- tungsten (W) in #229, surface step with line direction [-111] on the (211) plane, mean for W atoms coordinated by 12 atoms within 3.28 Å, non-reconstructed (523) vicinal with single-height steps separating terraces of width 11.2 Å: GGA-PBEsol outward displacement from the bulk site (normal to the vicinal surface) 0.03 Å, mean change in its bond lengths from the bulk -0.7 %, centre of its occupied d states (relative to the Fermi level) -2.69 eV
- Co in P63/mmc, (11-20) surface, 16.0 Å slab, relaxed in the 1×1 cell, cut between atomic planes 1.23 Å apart, for the outermost Co atom: GGA-PBEsol outward displacement from the bulk site -0.09 Å, lateral displacement from the bulk site 0.04 Å, Bader charge 0.03 e, shortest Co-Co distance 2.366 Å, atomic magnetic moment 1.90 μB
- titanium disilicide (TiSi2) in #63, (110) surface, C49 structure, axes a < c < b, 17.1 Å slab, relaxed in the 1×1 cell, cut between atomic planes 0.70 Å apart, with Ti outermost on both sides, for the outermost Ti atom: r²SCAN (remark: r2SCAN probably overstates the clean faces' magnetism) outward displacement from the bulk site -0.23 Å, lateral displacement from the bulk site 0.01 Å, Bader charge 1.18 e, shortest Ti-Si distance 2.475 Å
- aluminum nitride (AlN) in #186, (10-11) surface, wurtzite, relaxed 1×1 slab of 18.9 Å, separated between atomic planes 0.39 Å apart, Al-outermost on both sides, N atom 0.68 Å below the outermost atom of one of the two faces: r²SCAN (remark: may depend on the slab's thickness) outward displacement from the bulk site -0.05 Å, lateral displacement from the bulk site 0.05 Å, Bader charge -2.08 e, shortest N-Al distance 1.796 Å, atomic magnetic moment 0.27 μB